Compound	Symmetry	Theory	Calculated bandgap [eV]
Ru2AlAs	P21	HSE06 hybrid DFT	0.55